Calculated properties

| Crystal | Space group | Case | Functional | Remark | Result |
|---|---|---|---|---|---|
| HfCo₂In | Immm | - | GGA-PBEsol | - | average DOS within approximately ±0.4 eV of the Fermi level 0.582 states/eV per atom; spin polarisation in the vicinity of the Fermi level 26.23 %; ω_max(Γ) of the simulation cell 222.0 1/cm; largest local magnetic moment (spin contribution) 0.607 μ_B |
| ordered In₀.₅Ga₀.₅As | R-3m | - | vdW-DF-cx | - | average DOS within approximately ±0.4 eV of the Fermi level 0.066 states/eV per atom |
| Sc3CoNiPt | I4/mmm | - | PBEsol+SOC | - | average DOS within approximately ±0.4 eV of the Fermi level 0.634 states/eV per atom; largest local magnetic moment (spin contribution) 0.556 μ_B; max. abs. orbital moment on a single atom 0.035 μ_B |
| ordered Zr₀.₂₅Ti₀.₇₅Te₂ | R-3m | -1.5% strain along [1-100], no Poisson relaxation | r²SCAN+D3(BJ) | - | average DOS within approximately ±0.4 eV of the Fermi level 0.391 states/eV per atom; strain energy per atom 1.285 meV per atom; σ (uniaxial, tension positive) -1.053 GPa |
| Tl₂PBi | I-42d | - | GGA-PBEsol | - | average DOS within approximately ±0.4 eV of the Fermi level 0.194 states/eV per atom; ω_max(Γ) of the simulation cell 266.2 1/cm |
| Hf2TaV3N6 | R32 | on the lattice of Hf2TaNb3N6 | r²SCAN | - | average DOS within approximately ±0.4 eV of the Fermi level 0.477 states/eV per atom |
| YRhC₂ | C2 | - | rev-vdW-DF2 | - | average DOS within approximately ±0.4 eV of the Fermi level 0.224 states/eV per atom |
| WSi₅C₆ | C222 | - | r²SCAN | - | average DOS within approximately ±0.4 eV of the Fermi level 0.383 states/eV per atom |
| ZrNb2Pd3Zn6 | Imm2 | - | vdW-DF-cx | - | average DOS within approximately ±0.4 eV of the Fermi level 0.403 states/eV per atom |
| BaHfSb₂ | C2/m | - | HSE06 | - | average DOS within approximately ±0.4 eV of the Fermi level 0.155 states/eV per atom |
| Co₆ZnGaSi₄ | P6/mmm | - | HSE06 | doubtful: the cells may be in different spin or electronic states, so their differences needn't come from the stated change | average DOS within approximately ±0.4 eV of the Fermi level 0.245 states/eV per atom; largest local magnetic moment (spin contribution) 1.241 μ_B |
| In₄Bi₃Sb | I4mm | - | GGA-PBEsol | - | average DOS within approximately ±0.4 eV of the Fermi level 0.360 states/eV per atom; ω_max(Γ) of the simulation cell 129.9 1/cm; ΔH_mix relative to InBi (P4/nmm) and InSb (P4/nmm) 2.457 meV per atom |
| Ag5Si | Amm2 | - | r²SCAN | - | average DOS within approximately ±0.4 eV of the Fermi level 0.316 states/eV per atom |
| Al₂P | C2/m | - | GGA-PBEsol | - | average DOS within approximately ±0.4 eV of the Fermi level 0.390 states/eV per atom |
| Ti3CoIr2Al6 | Cmmm | - | OFR2 | - | average DOS within approximately ±0.4 eV of the Fermi level 0.645 states/eV per atom |
| LaYIn2Sc4Te4 | I4mm | - | HSE06 | - | average DOS within approximately ±0.4 eV of the Fermi level 0.625 states/eV per atom |
| Hf2ZrZn3Al6 | C2/m | - | r²SCAN+rVV10 | - | average DOS within approximately ±0.4 eV of the Fermi level 0.248 states/eV per atom; ΔH_mix relative to HfZnAl₂ (P4/mmm) and ZrZnAl₂ (P4/mmm) 0.123 meV per atom |
| Ta3VGa4 | Cm | - | GGA-PBEsol | - | average DOS within approximately ±0.4 eV of the Fermi level 0.419 states/eV per atom; ω_max(Γ) of the simulation cell 297.6 1/cm |
| ordered TaW₀.₅Mo₀.₅ | P4/mmm | - | OFR2 | - | average DOS within approximately ±0.4 eV of the Fermi level 0.759 states/eV per atom |
| HfGeSe₄ | I4₁/a | - | HSE12s | - | average DOS within approximately ±0.4 eV of the Fermi level 0.121 states/eV per atom |
| Pt₂Ni₂AgIrAl₆ | I4mm | - | r²SCAN | - | average DOS within approximately ±0.4 eV of the Fermi level 0.318 states/eV per atom; ω_max(Γ) of the simulation cell 369.4 1/cm |
| B5AlP4As2 | P3m1 | - | GGA-PBEsol | - | average DOS within approximately ±0.4 eV of the Fermi level 0.099 states/eV per atom |
| NiPt₅Cu₄Ga₂ | C2/m | at 8 GPa | HSE06 | - | average DOS within approximately ±0.4 eV of the Fermi level 0.260 states/eV per atom |
| W2O2Cl5F | C2/m | - | LDA | - | average DOS within approximately ±0.4 eV of the Fermi level 0.620 states/eV per atom |